amorphous InGaZnO4 of low density (5.24 g/cm³), hydroxyl's O at interstitial H (charge -1; with two electrons trapped on metals)
functional: HSE06 ΔSCF on r2SCAN geometries
remark: a learned potential made the glass; some sites may ionize in a larger cell; some sites aren't minima in HSE06; most sites include a lasting rearrangement of the glass; most sites are probably less stable than at charge +1
dispersion (1 s.d.) of oxygen 1s core-level shifts among 34 sites: 0.43 eV